Calculated properties

yttrium magnesium oxide Y₂Mg₂O₅ (space group P2₁/m, No. 11) by r²SCAN → volume per atom 12.6 Å3/atom
Mn2Fe2Co (space group R-3m), (10-10) surface by r²SCAN → γ_surf 2.10 J/m^2